At the rev-vdW-DF2 level, the band of the torsion of OH bonded to Hf (one mode per cell) at the reacting site before the step Hf-O-H* + Hf(NMe2)4 → Hf-O-Hf(NMe2)3* + HNMe2 (earlier: HfCl4 binds at O-H and loses Cl as HCl, then H2O replaces the grafted group's Cl with OH, releasing HCl (three times)) on α-cristobalite SiO2(101) with 4.9 single silanols per nm² (1.6 nm² cell) (remark: such values missed their lab check in r2SCAN+rVV10; less sure, as it couples to atoms that were held) shows a harmonic wavenumber of 419 cm-1.
At the harmonic transition-state theory on optB88-vdW//rev-vdW-DF2 level, the reaction Ir(Cp)* + O* → Ir* + cyclo[CH(O)CHCHCHCH]* on Ir(100) (remark: the same calculation in rev-vdW-DF2 missed its lab check on barriers; the saddle is only one stage's, and another may be higher; DFT didn't follow the whole path; the saddle is mainly another motion than the bond's breaking) shows a log10 of the forward rate constant in s⁻¹ (200 °C, per site at unit coverages) of -7.8, a log10 of the forward rate constant in s⁻¹ (300 °C, per site at unit coverages) of -4.4, a log10 of the forward rate constant in s⁻¹ (400 °C, per site at unit coverages) of -2.1 and a log10 of the backward rate constant in s⁻¹ (300 °C, per site at unit coverages) of 3.0.
At the HSE06 at r2SCAN's lattice level, the O self-interstitial adjacent to the O self-interstitial in bixbyite yttrium oxide (charge -2, C1 symmetry) shows a bond length O-O (the shortest at the defect) of 1.452 Å and a mean distance from O to 4 Y neighbours (for the defect's O nearest to Y) of 2.197 Å.
According to PBEsol ΔSCF on r2SCAN+rVV10 geometries, a Cl atom (bonded to Mo, and to Zr of the surface; Cl-Mo 2.59 Å, Cl-surface Zr 2.68 Å) of intact adsorbed MoOCl4 on clean m-ZrO2(-111) (coverage 0.75 per nm²) (remark: its lab check passed, but had no case like this; partly dissociated, with a bond stretched by over 18%) has a core-level Cl 2p3/2 binding energy (from the vacuum level of the adsorbate-free surface, calibrated to one measured line) of 203.60 eV.
At the r2SCAN on r2SCAN+rVV10 geometries level, a Hf atom (in C3H8HfN; bonded to N, and to 4 O of the surface) of the adsorbed product of the step O-H* + (O)2Hf(NEtMe)2* → (O)3Hf(NEtMe)* + HNEtMe (earlier: Hf(NEtMe)4 binds at O-H and loses NEtMe as HNEtMe, then the grafted group loses NEtMe as HNEtMe to another O-H) on hydroxylated monoclinic HfO2(001), with 7.6 bridging OH per nm² (coverage 0.95 per nm²) (remark: the product may have lower forms) shows a Bader charge of Hf (ground state) of 2.51 e, a Bader charge of Hf (with the core hole, counting its charge) of 2.60 e and an adsorbate's gain of Bader electrons with the core hole (which overstates the charge transfer) of 0.56.
At the harmonic transition-state theory on r2SCAN+rVV10//rev-vdW-DF2 level, the reaction H2* + Cl* → HCl* + H* on Si-terminated C54-TiSi2(111) precovered with 10.3 Cl per nm² (1.36 nm² cell) (remark: the same calculation in rev-vdW-DF2 missed its lab check on clean surfaces' barriers; the surface itself rearranges; the layer rearranges into a lower form than its reference; an adsorbed state may be short-lived; the layer has a lower arrangement that the search missed; the barrier may be far too high, as the path may not begin at the reactant's lowest pose; may include a further rebuilding of the surface; a lower path, on which other bonds change too, may exist) shows a log10 of the forward rate constant in s⁻¹ (200 °C, per site at unit coverages) of -6.5, a log10 of the forward rate constant in s⁻¹ (300 °C, per site at unit coverages) of -3.7, a log10 of the forward rate constant in s⁻¹ (400 °C, per site at unit coverages) of -1.8 and a log10 of the backward rate constant in s⁻¹ (300 °C, per site at unit coverages) of -0.2.
According to LAK on r2SCAN geometries, an H atom (neighbours Ga at 1.54 Å (which has 3 O); nearest O at 2.73 and 2.85 Å) at interstitial H (charge -1; as H on metal; nearest metals Ga at 1.5 Å, Ga at 2.6 Å, Ga at 2.8 Å, Ga at 3.4 Å and Zn at 3.4 Å) in amorphous In-Ga-Zn oxide (In:Ga:Zn = 1:2:1) (remark: such values missed their lab check, which had only other elements; a learned potential made the glass; usually not the lowest form at this charge; includes a lasting rearrangement of the glass) has a quadrupole coupling C_Q of ²H of 0.086 MHz and a field-gradient asymmetry η of 0.03.
According to r2SCAN+rVV10 + harmonic transition-state theory on rescaled r2SCAN geometries and vibrations, interstitial B diffusion in cubic tungsten (W) (No. 223) (remark: the same calculation in r2SCAN missed its lab check on diffusivities) has a log10 of the diffusivity in m²/s (100 °C) of -15.7, a log10 of the diffusivity in m²/s (400 °C) of -11.6, a log10 of the diffusivity in m²/s (800 °C) of -9.8, an activation energy of diffusion (Arrhenius slope at 400 °C) of 0.67 eV and a log10 of the diffusion prefactor D0 in m²/s (400 °C) of -6.6.